{"compound": "Ca2ZrTiN4", "space_group": "P4mm", "method": "PET-MAD-S 1.6 (machine-learned potential)", "formation energy from the elements [eV per atom]": -1.62}
{"compound": "dehydroxylated pyrophyllite (Al2Si4O11)", "method": "r2SCAN+D3(BJ)", "formation energy from the elements [eV per atom]": -3.13}
{"compound": "V7Ru", "space_group": "No. 229", "method": "MACE-MPA-0 (machine-learned potential)", "formation energy from the elements [eV per atom]": -0.17}
{"compound": "Sr2CaNAs", "space_group": "No. 123", "method": "DFT (LDA)", "formation energy from the elements [eV per atom]": -1.32}
{"compound": "Pt2PbGa2", "space_group": "P63/mmc", "method": "r2SCAN+rVV10", "formation energy from the elements [eV per atom]": -0.50}
{"compound": "Y2ScAlO6", "space_group": "No. 12", "method": "SevenNet-0+D3(BJ) (machine-learned potential)", "formation energy from the elements [eV per atom]": -3.51}
{"compound": "YNi2TaO6", "space_group": "No. 146", "method": "DFT (r2SCAN)", "formation energy from the elements [eV per atom]": -2.53}
{"compound": "Ni4Sn3In", "space_group": "Cm", "method": "SevenNet-0 (machine-learned potential)", "formation energy from the elements [eV per atom]": -0.22}
{"compound": "Ta4NbW5", "space_group": "No. 123", "method": "mBEEF", "formation energy from the elements [eV per atom]": -0.10}
{"compound": "Mg3Cd2HgSe6", "space_group": "No. 156", "method": "DFT (LDA)", "formation energy from the elements [eV per atom]": -0.83}
{"compound": "C5H2BrI2N", "space_group": "No. 14", "method": "rVV10", "formation energy from the elements [eV per atom]": 0.01}
{"compound": "Be3ZnSTe3", "space_group": "No. 160", "method": "DFT (PBEsol)", "formation energy from the elements [eV per atom]": -0.46}
{"compound": "Cs2O", "space_group": "No. 58", "observed": "Cs2O (hexagonal, R-3m): formation enthalpy = -346 kJ/mol (298 K)", "method": "DFT (PBEsol)", "formation energy from the elements [eV per atom]": -1.00}
{"compound": "Ru3Cu7", "space_group": "No. 8", "method": "SevenNet-l3i5 (machine-learned potential)", "formation energy from the elements [eV per atom]": 0.21}
{"compound": "BaCuZnAl", "space_group": "No. 160", "method": "SevenNet-0 (machine-learned potential)", "formation energy from the elements [eV per atom]": -0.24}
{"compound": "NbCoSi", "space_group": "No. 166", "method": "DFT (r2SCAN)", "formation energy from the elements [eV per atom]": -0.14}